Simulation summary

DFT-r2SCAN predicts that the (211) Co$_4$MnTa surface (F$\bar{4}$3m) has a surface energy of 2.74 J/m^2.

r2SCAN+rVV10 gives the (111) surface of Rb2S5 (P212121) a surface energy of 0.29 J/m^2.

r2SCAN+rVV10 gives the (0001) Sn$_2$Te$_3$ surface (P$\bar{3}$m1) a surface energy of 0.19 J/m^2.

DFT-r2SCAN predicts that the (311) surface of TiMoTc2 (Fm-3m) has a surface energy of 3.31 J/m^2.

DFT-r2SCAN predicts that the (110) surface of LiScSi2O6 (C2/c) has a surface energy of 0.93 J/m^2.

r2SCAN+rVV10 predicts that the (101) facet of AlAsO$_3$ (aluminum arsenite) (Pnma) has a surface energy of 0.60 J/m^2.

r2SCAN+rVV10 predicts that the (001) surface of MgSb4Se7 (C2/m) has a surface energy of 0.23 J/m^2.

DFT-r2SCAN predicts that the (100) Cu$_2$SrO$_2$ surface (I4$_1$/amd) has a surface energy of 0.74 J/m^2.

DFT-r2SCAN predicts that the (310) Al$_3$ZnSc$_4$ surface (Im$\bar{3}$m) has a surface energy of 1.65 J/m^2.

DFT-r2SCAN gives the (123) Ni$_5$LaGe$_2$ surface (Immm) (non-spin-polarized) a surface energy of 1.55 J/m^2.

r2SCAN+rVV10 gives the (213) ordered Mg$_{0.5}$Hg$_{0.5}$GeP$_2$ surface (I$\bar{4}$) (remark: may be polar) a surface energy of 0.95 J/m^2.

DFT-r2SCAN gives the (0001) Zn$_3$Pd$_5$Sr$_4$ surface (P$\bar{6}$m2) a surface energy of 0.81 J/m^2.